hexagonal Li₃Ca₂Mg (No. 194) by PBE → magnetization M 0.00 Bohr magnetons per atom
rhombohedral RbZn₂(BO₃)Cl₂ (No. 155) by HSE06 → magnetization M 0.00 Bohr magnetons per atom
BaIrIn4 (Pmma) by r2SCAN → magnetization M 0.00 Bohr magnetons per atom
orthorhombic Ba₄SrCdBi₄ (No. 23) by PBEsol → magnetization M 0.00 Bohr magnetons per atom
tetragonal Lu₅IrTl₂ (No. 140) by r2SCAN (remark: the magnetic order is undecided) → magnetization M 0.15 Bohr magnetons per atom
triclinic ThTaO₄Cl (No. 2) by r2SCAN → magnetization M 0.00 Bohr magnetons per atom
monoclinic LiAg₂SbS₃ (No. 9) by r2SCAN+rVV10 → magnetization M 0.00 Bohr magnetons per atom
monoclinic Ca₂V₂O₇ (No. 12) by r2SCAN → magnetization M 0.00 Bohr magnetons per atom